Simulation summary

[RPBE on rescaled r2SCAN geometries] an extra Cl atom in amorphous W2N, mean over cells, without zero-point energy (remark: not checked against measurements; a cell of the glass isn't fully settled; the settled glass's own saddles weren't calculated, which makes the barrier unsure; an unconverged hop may be higher; the glass itself settled at a saddle, which makes this unsure; leaves out a cell with no converged saddle; for H in metallic glasses such barriers are mostly above the measured ones; a learned potential made the glass): activation energy of permeation (per atom, from Cl2 gas) = 4.13 eV
[TASK] Si vacancy with added 3 H near the interface of pseudomorphic Si0.75Ge0.25 on Si(001), distance from interface 1 into the Si: 3.4 Å (remark: one site in one model; one charge is only metastable; the same calculation in HSE06 missed its lab check): transition level above valence band of Si0.75Ge0.25 (+1/0) = -0.23 eV
[r2SCAN+rVV10] amorphous InGaZnO₄ with 6.9 OH/nm², band of the twist of SiH2 bonded to two O (mixed with the torsion of OH bonded to Si; one mode per cell) at the reacting site after the step O-SiH2(NEt2)* + H2O → O-SiH2(OH)* + HNEt2 (earlier: SiH2(NEt2)2 binds at O-H and loses NEt2 as HNEt2), 1.2 nm² surface cell (remark: such values missed their lab check in r2SCAN+rVV10; one small patch, and a learned potential made the glass; the product may have lower forms): harmonic wavenumber = 732 cm-1, harmonic wavenumber with D in place of H = 543 cm-1
[DFT-LDA] Mg- and Nb-codoped o-Hf₀.₅Zr₀.₅O₂ (Pca2₁), Mg at 6.25% and Nb at 12.5% of the cation sublattice, 0 GPa, Hf₁₃Zr₁₃Nb₄Mg₂O₆₄ quasirandom supercell, single configuration, single domain, 1-axis on the long axis, 3-axis on the polarization vector as defined from cubic fluorite (remark: not checked against measurements): elastic constant C44 = 84 GPa, elastic constant C55 = 88 GPa, elastic constant C66 = 126 GPa